Calculated properties

At the RPBE level, the (001) KTa2Nb2O6 surface [P4/mmm, No. 123] (remark: on the TaO2 side of (001), nearest to Ta) shows a RPBE dissociative adsorption energy of CH4 (adjacent fragments) of 1.39 eV.

At the RPBE level, the (301) TiRh8 surface [I4/mmm, No. 139] (remark: on (301), C next to Rh and Ti, H to Rh) shows a RPBE dissociative adsorption energy of CH4 (adjacent fragments) of 0.25 eV.

At the RPBE level, the (10-10) hexagonal rhenium diboride surface [P6_3/mmc, No. 194] (remark: on (10−10), nearest to B) shows a RPBE dissociative adsorption energy of CH4 (adjacent fragments) of -0.41 eV.

At the RPBE level, the (10-10) Re2B3 surface [P6_3/mmc, No. 194] (remark: on (10−10), nearest to Re) shows a RPBE dissociative adsorption energy of CH4 (adjacent fragments) of -0.39 eV.

At the RPBE level, the (112) CaIrIn5 surface [P4/mmm, No. 123] (remark: on (112), next to Ir) shows a RPBE dissociative adsorption energy of CH4 (adjacent fragments) of 1.00 eV.

According to RPBE, the (101) HoRuGe surface [Pnma, No. 62] (remark: on (101), next to Ho and Ru) has a RPBE dissociative adsorption energy of CH4 (adjacent fragments) of -0.08 eV.